Simulation summary

## C16H6S6 (space group #15), P = 6 GPa
optB88-vdW results
mean electron mass: 1.89 m_e

## C6H9TlF3NO (space group #14)
vdW-DF-C09 results
remark: doubtful
mean electron mass: 3.27 m_e

## CuPN2 (space group #122)
TASK results
mean electron mass: 0.39 m_e

## lanthanum yttrium aluminum oxide (LaYAl2O6) (space group #44), P = 12 GPa
LAK results
mean electron mass: 0.72 m_e

## strontium gallium oxide (Sr2Ga2O5) (space group #71)
DFT (LDA) results
mean electron mass: 0.46 m_e

## C2H8CdN2O4Te2 (space group P21/c), at 8 GPa
N12 results
mean electron mass: 1.15 m_e

## potassium bismuth oxide (K5BiO5) (space group #12)
mBJ results
mean electron mass: 1.35 m_e

## Si2CN4 (space group #41), -3% (010) biaxial strain
GLLB-SC results
mean electron mass: 1.04 m_e

## C5H9NO6S (space group #2), uniaxial [001] strain of +1.5%
rVV10 results
remark: doubtful
mean electron mass: 4.27 m_e

## cesium potassium oxide (CsKO2) (space group #15)
DFT-r2SCAN results
mean electron mass: 0.97 m_e

## K2CO3 (space group P21/m)
TASK results
mean electron mass: 6.20 m_e

## GaBN2 (space group #187), P = 2 GPa
TASK results
mean electron mass: 0.65 m_e

## C4O2S4 (space group #14), P = 1 GPa
HISS results
mean electron mass: 1.95 m_e

## SrSnF6 (space group R-3)
DFT-r2SCAN results
mean electron mass: 0.70 m_e

## C5H10N2Te2 (space group #15), P = 2 GPa
rVV10 results
remark: doubtful
mean electron mass: 1.45 m_e

## lutetium zinc platinum oxide (Lu2ZnPtO6) (space group #12), constrained to the La2ZnPtO6 lattice
DFT-PBEsol results
mean electron mass: 2.62 m_e

## sodium zinc tin chloride (Na2ZnSnCl6) (space group #146)
WC results
mean electron mass: 0.70 m_e

## barium niobium oxide (Ba3Nb2O8) (space group #166), constrained to the Sr3Nb2O8 lattice
DFT-HSE06 results
mean electron mass: 0.44 m_e

## β-Li3N (space group P63/mmc), +3% shear strain between [11-20] and [1-100]
DFT-r2SCAN results
mean electron mass: 0.35 m_e

## BaCF (space group #12), [100]–[010] shear strain: +1.5%
DFT-PBEsol results
remark: doubtful
mean electron mass: 0.90 m_e

## CaCN2 (space group #194)
DFT-PBEsol results
mean electron mass: 0.60 m_e

## FrKAlAgCl6 (space group #216)
TM results
mean electron mass: 0.33 m_e

## SrHfO3 (space group Cmcm), +2% uniaxial strain along [100]
DFT-r2SCAN results
mean electron mass: 0.55 m_e

## copper bismuth aluminum selenide (Cu2BiAlSe4) (space group #121), constrained to the Cu2TlAlSe4 lattice
DFT-PBEsol results
remark: doubtful: the gap is so narrow that the bands may be inverted
mean electron mass: 0.71 m_e